First-principles data

Q: What does PET-OMat-S (machine-learned potential) give for MgCd₂STe₂ (No. 44) (+2% biaxial strain in the (100) plane)?
A: The energy relative to the unstrained cell is 4.933 meV/atom and the mean in-plane stress, positive in tension is 1.246 GPa.

Task: estimate the rSCAN result for Li₂FeTe₂ (No. 115) (remark: not the ground state).
Answer: density of states within about 0.2 eV of the Fermi level 0.229 states/eV per atom, spin polarisation near the Fermi level -99.36 % and largest spin moment on one atom 3.463 μB